First-principles data

At the DFT-LDA level, Hg4SSeTe2 (space group Pm, no. 6) shows an energy relative to the composition-weighted average of Hg2SeTe and Hg2STe in their P3m1 forms of -0.509 meV per atom.